First-principles data

formula; system; method; remark; transition level above valence band of bixbyite In2O3 (+1/0) [eV]
H interstitial near the amorphous Al2O3/bixbyite In2O3(001) interface; 1.2 Å into the amorphous Al2O3 from interface 1, bonded to 1 O at charge +1, bonded to 2 In at charge -1; HISS; "one site in one model; one charge is only metastable; the same calculation in HSE06 missed its lab check"; 6.50